Computed values

Task: estimate the r2SCAN+rVV10//rev-vdW-DF2 result for the reaction Cu(P(CH3)3)(acac)* → Cu(acac)* + P(CH3)3* on Al-terminated θ-CuAl2(001) precovered with 5.5 C2H5 per nm² (1.83 nm² cell, acac: acetylacetonate) (remark: the same calculation in rev-vdW-DF2 missed its lab check on clean surfaces' barriers; the surface itself rearranges; an adsorbed state may be short-lived; it may split as it lands; the layer rearranges into a higher form than its reference, and a lower one may exist; a lower path, on which other bonds change too, may exist).
Answer: E$_a$ from the adsorbed reactant 0.12 eV

Task: estimate the PBE0-D3(BJ) on r2SCAN+rVV10 geometries result for the reaction Si-O + CH3OH → Si-OCH3 + H-O of one molecule with one Si-O bond in porous carbon-doped oxide (SiCOH) with a methyl-to-silicon ratio of 2:3 (Si$_{27}$C$_{18}$O$_{45}$H$_{54}$ supercell) (a single typical 1.61 Å bond between the attacked Si (bound to 4 O) and the leaving O (bound to 2 Si, bond angle 143°)) (remark: the glass is a bond-switching model; the highest of 2 saddles).
Answer: calculated E$_g$ (Γ point, TS) 7.04 eV

Q: What does RPBE on rescaled rev-vdW-DF2 geometries give for subsurface H_i at the Si/Ti-terminated C54-TiSi$_2$(131) surface (axes a < b < c, the most weakly bound atom of an adsorbed layer of 9.5 H atoms/nm² (7 per cell), with the others left on the surface, most stable site up to 2.15 Å deep) (remark: the same calculation in rev-vdW-DF2 missed its lab check on pure metals)?
A: The energy relative to the H adatom is 0.74 eV.

Q: What does DFT (r2SCAN) give for B diffusing interstitially in Mo$_3$Al (Pm$\bar{3}$n) (rate-limiting transition state for 3D diffusion, B with 3 Mo and 2 Al neighbors) (remark: rough, from a coarse k-mesh)?
A: The trace of the relaxation volume tensor is 10.3 Å3.